GGA-PBEsol gives the (101) surface of AmOCl (P4/nmm) (6.8 Å film) a magnetic moment of 2.00 μB per atom.

r²SCAN gives MnFeS₃ (P2₁/m) a magnetic moment of 1.40 μB per atom.

r²SCAN gives Fe2CuCo2Pt4 (C2/m) a magnetic moment of 1.23 μB per atom.

r²SCAN gives the (11-20) surface of CoPdNi2 (P-6m2) (5.1 Å film) a magnetic moment of 0.94 μB per atom.

GGA-PBEsol predicts that Y3NpSb4 (Pm-3m) has a magnetic moment of 0.49 μB per atom.

EV93 gives the (100) surface of Co3Si (I4/mmm) (7.1 Å film) a magnetic moment of 0.88 μB per atom.

r²SCAN predicts that the (112̄0) face of Co₂PdNi (P6̄m2) (d_slab = 5.1 Å) has a magnetic moment of 1.27 μB per atom.

GGA-PBEsol gives the (1 1 0) face of RuIr₄Co₃ (P4/mmm) (d_slab = 5.6 Å) a magnetic moment of 0.41 μB per atom.

GGA-PBEsol predicts that the (101̄0) face of Ti₂Mn₃Si (P6₃/mmc) (d_slab = 12.2 Å) has a magnetic moment of 0.24 μB per atom.

HSE gives a (001) film of FeCo6Ni2 (about 10 Å thick (on the ordered crystal's own axes), with Pd for the outermost Co) a magnetic moment of 1.44 μB per atom.

GGA-PBEsol predicts that the (11-20) surface of KCrO2 (P63/mmc) (6.1 Å film) (remark: not the ground state) has a magnetic moment of 0.75 μB per atom.

optPBE-vdW predicts that TiMoCo₆ (Pmm2) has a magnetic moment of 0.61 μB per atom.

HSE gives the (101̄1) face of MgMn₂F₆ (R3̄) (d_slab = 9.2 Å) a magnetic moment of 1.11 μB per atom.

HSE gives the (1 0 0) face of EuFCl (P4/nmm) (d_slab = 6.0 Å) a magnetic moment of 2.33 μB per atom.

GGA-PBEsol gives IrPt7Ni2 (Cm) a magnetic moment of 0.22 μB per atom.

r²SCAN gives the (101̄0) face of Nb₂Co₃Sn (P6₃/mmc) (d_slab = 4.3 Å) a magnetic moment of 0.87 μB per atom.

GGA-PBEsol predicts that the (110) surface of FePdAl2 (P4/mmm) (4.1 Å film) has a magnetic moment of 0.62 μB per atom.

r²SCAN predicts that FeCoPt₄Ni₂ (I4/mmm) has a magnetic moment of 1.04 μB per atom.

HSE predicts that the (0 0 1) face of NbV₂Ga₂ (C2/m) (d_slab = 9.7 Å) has a magnetic moment of 0.62 μB per atom.

r²SCAN gives Co₄Ni₅ (I4/mmm) a magnetic moment of 1.22 μB per atom.

GGA-PBEsol predicts that LiMn₂Rh₃ (P4/mmm) has a magnetic moment of 1.14 μB per atom.

optB86b-vdW+SOC predicts that the (1 0 0) face of SrCrNiP₂ (I4̄m2) (d_slab = 3.8 Å) has a magnetic moment of 0.40 μB per atom.

HISS gives CoIn (P6/mmm) a magnetic moment of 0.84 μB per atom.

r²SCAN gives the (1 1 0) face of TiAu₃Zn₂ (P4/mmm) (d_slab = 4.3 Å) a magnetic moment of 0.25 μB per atom.

HSE predicts that Mn₆Fe₃CoNi₂ (Cm) has a magnetic moment of 2.80 μB per atom.

GGA-PBEsol predicts that ZrNbFe4 (F-43m) (remark: doubtful) has a magnetic moment of 0.85 μB per atom.

HISS gives the (0 0 1) face of Na₂Li₂IrO₄ (C2/m) (d_slab = 18.0 Å) a magnetic moment of 0.11 μB per atom.

r²SCAN gives TaRuPt4 (F-43m) a magnetic moment of 0.25 μB per atom.

PBEsol+U gives NdZnAsO (P4/nmm) a magnetic moment of 0.75 μB per atom.

HSE gives the (0 0 1) face of iron chromium sulfide (FeCr₂S₄) (C2/m) (d_slab = 10.2 Å) a magnetic moment of 1.06 μB per atom.

r²SCAN predicts that SrMgCuF₈ (Cm) has a magnetic moment of 0.09 μB per atom.

HSE gives the (110) surface of FeRh5Ga4 (P4/mmm) (8.4 Å film) a magnetic moment of 0.45 μB per atom.